First-principles data

Q: What does HSE06+D3 give for a 2D form of orthorhombic Mo₂S₃Se in Pmc2₁ (thickness of 4 layers) (remark: doubtful)?
A: The EA is 5.27 eV.

Q: What does DFT (LDA) give for cubic LaScZn₄ in F-43m?
A: The D(E) averaged from about 0.4 eV below to about 0.4 eV above EF is 0.724 states/eV per atom.

Q: What does hybrid DFT (HSE06) give for Ba substituting for Rb in Rb2LiAlH6 in Fm-3m (1 in 8)?
A: The substitutional energy is -0.29 eV.

Q: What does DFT (r2SCAN) give for rhombohedral Pd₄Ni in R-3m?
A: The lattice constant a is 2.738 angstrom and the c is 32.99 angstrom.